Computed values

MS0 gives In4P3As [#156] a formation energy of -0.24 eV per atom.